Formula, System, Method, Remark, Result
clean TiN(100), "reaction C2H5S* → C2H5* + S* at a full inhibitor layer of diethyl disulfide (bound by Et2S2 → 2 C2H5S*; 2.8 per nm²), supercell area of 1.78 nm²", optB88-vdW//r2SCAN+rVV10, r2SCAN+rVV10 missed its lab check on layers' densities and losses; a lower path may exist, activation barrier 1.90 eV
fluorine-functionalized amorphous HfO2 at a coverage of 6.7 F/nm², "reaction F* + Hf(NMe2)4 → NMe2* + HfF(NMe2)3 (Hf(NMe2)4 = tetrakis(dimethylamido)hafnium), supercell area of 1.19 nm²", HSE06-D3(BJ)//r2SCAN+rVV10, r2SCAN+rVV10 missed its lab check on barriers; crowded by its periodic images; one patch of a glass that a learned potential made; the slab has a lower form, transition-state energy relative to the adsorbed state 0.71 eV; TS energy relative to separated reactants -2.22 eV